Calculated properties

SiSn (I-4m2)
functional: GGA-PBEsol
density of electronic states g(E) within roughly 0.2 eV on either side of the Fermi level: 0.399 states/eV per atom
average band velocity magnitude at EF: 12.54 10⁵ m/s